Calculated properties

Task: estimate the r²SCAN+rVV10//rev-vdW-DF2 result for CH2C(a) → CHC(a) + H(a) on TiN(100)-N/Ti (remark: not checked against measurements).
Answer: surface reaction energy ΔE, each adsorbate in its own cell 0.86 eV

Task: estimate the r²SCAN+rVV10//rev-vdW-DF2 result for the reaction Al(CH3)I2* → Al(CH3)I* + I* on Mo(110) (remark: this method puts whole depositions too far uphill; a bond is so stretched that an adsorbate may be little more than its pieces; a pose with a barely broken bond is lower; an adsorbate has partly split).
Answer: surface reaction energy ΔE, each adsorbate in its own cell -0.17 eV

Q: What does ωB97M-V//r²SCAN+rVV10 give for the reaction [C5H7O2]* + Hf(NO3)4 → NO3* + [C5H7O2]Hf(NO3)3 at a full inhibitor layer of acetylacetone (enol) (bound by Hacac + NH2* → C5H7O2* + NH3; 3.4 per nm²) on a-Si3N4 slab terminated by NH2 (4.3 nm⁻²) and NH (4.3 nm⁻²) (1.16 nm² of surface per supercell) (remark: not checked against measurements; its edge-sharing tetrahedra may be unusually reactive; one patch of a glass that a learned potential made; the slab has a lower form)?
A: The reaction energy to the adsorbed products, relative to the separated reactants is -0.57 eV and the overall reaction energy, separated reactants to separated products is -0.45 eV.

Task: estimate the RPBE//r²SCAN+rVV10 result for the reaction AsH2C(CH3)3(g) → AsHC(CH3)3* + H* (dissociative adsorption; AsHC(CH3)3 goes to the Si atom and H to the Ge atom) at neighbouring atoms of two dimers in one row (bare Si and bare Ge) on clean Si(001)-(2×1) (slab model with a 2.36 nm² lateral cell) (remark: not checked against measurements; a state with two lone dangling bonds may have a lower, spin-polarized form).
Answer: E(product) − E(separated reactants) -0.76 eV